DFT results

formula; space group; system; functional; density of states within about 0.4 eV of the Fermi level [states/eV per atom]; energy relative to the unstrained cell [meV/atom]; uniaxial stress, positive in tension [GPa]
Ta2NbCo9; P-3m1, no. 164; ε_[11-20] = -1.5%, uniaxial; DFT (PBEsol); 1.073; 3.416; -6.315